First-principles data

PBEsol gives ZrSnPtSe₄S₂ [Cm, monoclinic] (remark: doubtful: it includes the strain energy of another functional's geometry) a ΔE_mix vs. Cm ZrSnPtS₆ and Cm ZrSnPtSe₆ of 3.159 meV atom⁻¹.